Computed values

r²SCAN run on HfNbRu2 (space group P4/mmm) finished: worst-axis resistivity scaling figure of merit ρ_0 × λ = 10.1 ×10⁻¹⁶ Ω m², transport spin polarisation = 6 %
r2SCAN+rVV10 run on K2YP2S7 (space group C2) finished: mean Bader atomic volume of potassium = 21.6 Å3, mean Bader atomic volume of yttrium = 14.8 Å3, mean Bader atomic volume of phosphorus = 10.2 Å3, mean Bader atomic volume of sulfur = 31.3 Å3
r²SCAN run on MgFeRh2C (space group P4/mmm) finished: modulus of rigidity (G) = 84.7 GPa, Young's modulus (Y) = 221 GPa, Poisson's ratio σ = 0.31, theoretical density = 7.78 g/cm³, B = 188 GPa, Ranganathan–Ostoja-Starzewski anisotropy index = 0.53
r²SCAN run on CaLa3Mg (space group C2/m) finished: atomic volume = 35.9 Å^3/atom